With r²SCAN, we obtain for Ta4NiIr in I422 an imaginary part of the interband dielectric function at 3 eV of 19 and an imaginary part of the interband dielectric function at 5 eV of 14.
With r2SCAN+rVV10, we obtain for ZrGeF6 in Cmme, orthorhombic an average atomic basin volume of zirconium from Bader analysis of 9.3 Å³, an average atomic basin volume of germanium from Bader analysis of 15.6 Å³ and an average atomic basin volume of fluorine from Bader analysis of 13.4 Å³.
Calculations on Nb2IrS6 in C2/m with r2SCAN+rVV10 yield a CIELAB lightness of 65, a redness (a*) of -3, a CIELAB b* of -4 and a C* (CIELAB color) of 5.
With r²SCAN, we obtain for HfTi6Nb in Amm2, orthorhombic an average Hf Bader charge of -0.31 e, an average Ti Bader charge of 0.34 e and an average Nb Bader charge of -1.75 e.
With r2SCAN+rVV10 shifted to the HSE06 gap, we obtain for CaPb2SnCl8 in P2/m, monoclinic a refractive index extrapolated to infinite wavelength of 1.98, a high-frequency dielectric constant of 3.91, a refractive index at 589 nm of 2.05, a zero-frequency electronic birefringence Δn(0) of 0.045, a refractive-index anisotropy at 589 nm of 0.043 and an Abbe number (νd) of 18.
With r2SCAN with spin–orbit coupling, we obtain for Al2MoO6 in P42/mnm, tetragonal a r2SCAN band gap with spin-orbit coupling of 1.22 eV.
Calculations on NiRu3P4 in Pm with r²SCAN yield a worst-axis resistivity scaling figure of merit ρ0 × λ of 41.7 ×10⁻¹⁶ Ω m².
With r2SCAN+rVV10, we obtain for Na4SeS in I41/amd a theoretical Eg of 2.81 eV.
With r²SCAN, we obtain for CaIr2Ga5 in Immm an E_form of -0.53 eV per atom.
Calculations on Na3HoSc2Se6 in C2/m, monoclinic with r²SCAN yield an E_form of -1.89 eV per atom.
Calculations on La3Ag2Au9 in Immm, orthorhombic with r²SCAN yield an Au 5d PDOS per atom integrated over occupied states of 9.7 and an Au 5d-band center vs. EF (occupied states) of -4.62 eV.
With HSE, we obtain for YPuO4 in P4/mmm, tetragonal a theoretical direct gap Eg^dir of 1.78 eV.
Calculations on YbBeH4 in C2/c with r²SCAN yield a Vzz(Be) of -0.28 ×10²¹ V/m², an electric field gradient asymmetry η at the beryllium nucleus of 0.89, a Be NQCC (absolute value) of 0.352 MHz and a highest NQR transition frequency for Be of 0.198 MHz.
With r²SCAN, we obtain for Hf2Fe3Co in R-3m, rhombohedral a reflectance at 450 nm of 56 %, a reflectance at 550 nm of 60 %, a reflectance at 633 nm of 60 % and a reflectance at 650 nm of 60 %.
With r²SCAN, we obtain for Sc3Ru2Rh in P4/mmm, tetragonal a reflectance at 450 nm of 38 %, a reflectance at 550 nm of 41 %, a reflectance at 633 nm of 38 % and a reflectance at 650 nm of 38 %.
With r²SCAN, we obtain for CaGaAl in Pnma, orthorhombic a reflectance at 450 nm of 62 %, a reflectance at 550 nm of 58 %, a reflectance at 633 nm of 54 % and a reflectance at 650 nm of 53 %.